Crystal & Symmetry & Theory & Volume [Å³ per atom] \\
\hline
RbS3 & P-1, No. 2 & r2SCAN+rVV10 & 30 \\